DFT results

Within PET-OMAD-S (machine-learned potential), YZnGa in No. 186 (at 4 GPa) is found to have a volume of 18.4 Å³ per atom.

monoclinic ZrO2 in P21/c (at 5 GPa) was studied in PET-OMAD-S (machine-learned potential), where its mean lattice thermal conductivity at 300 K equals 13.05 W/(m K) and its mean lattice thermal conductivity at 300 K with a single isotope of each element equals 13.22 W/(m K). When ZrO2 (monoclinic, P21/c) at ambient pressure is measured, the thermal conductivity is 7.1 W/(m K) (ceramic, 298 K).

Within DFT-PBEsol, Au<sub>2</sub>ZnGeTe<sub>4</sub> in No. 121 is found to have a density of states within about 0.2 eV of the Fermi level of 0.226 states/eV per atom, a shear modulus (Hill average) of 16.09 GPa, a Young's modulus (Hill average) of 43.91 GPa, an elastic constant C11 of 67.57 GPa, an elastic constant C12 of 45.79 GPa and an elastic constant C13 of 48.57 GPa.

Within SevenNet-0 (machine-learned potential), Ga<sub>4</sub>AlAsSb<sub>4</sub> in No. 160 is found to have an elastic constant C44 of 16.00 GPa, a Poisson's ratio (Hill average) of 0.324, a Vickers hardness (empirical estimate) of 2.676 GPa, a longitudinal speed of sound in a polycrystal of 3.694 km/s, a transverse speed of sound in a polycrystal of 1.883 km/s and an elastic Debye temperature of 204.9 K.